{"formula": "a 6-atom Ru cluster on bare monoclinic WO3(001)", "case": "lowest heaped or upright form", "xc": "r2SCAN+rVV10", "minimum Ru-Ru interatomic distance in the cluster [Å]": 2.25, "d_min(O_surf) [Å]": 2.02, "Bader net charge on the supported cluster (positive = electron-deficient) [e]": 1.79, "cluster net spin magnetic moment from Hirshfeld analysis [μB]": 0.3, "cluster–support adhesion energy, E_adh (gas-phase cluster fixed in the adsorbed geometry as reference, positive for binding) [eV]": 8.55}